Calculated properties

Calculations on the CoSi2 thermal ALD recipe (dose 1: Co(Me-amd)2, dose 2: SiH3N(CH3)2, substrate: Co/Si-terminated CoSi2(110)) (doses: 10 Pa for 2 s then 100 Pa for 10 s, with 5 s purges, Me-amd: N,N'-dimethylacetamidinate) with a mean-field microkinetic model on optB88-vdW//rev-vdW-DF2 (worse than guessing on published processes) (remark: this model missed its lab check; the model has no sink for the precursor's carbon, so any that stays limits growth; no growth of CoSi2, with solid C favoured; that may be false, as this functional puts deposition too far uphill) yield a net areal density of Co atoms added per cycle at 200 °C of 0.00 atoms/nm², a net areal density of Si atoms added per cycle at 200 °C of 0.00 atoms/nm², a net areal density of Co atoms added per cycle at 300 °C of 0.019 atoms/nm², a net areal density of Si atoms added per cycle at 300 °C of 0.039 atoms/nm², a net areal density of Co atoms added per cycle at 400 °C of 0.00 atoms/nm² and a net areal density of Si atoms added per cycle at 400 °C of 0.00 atoms/nm².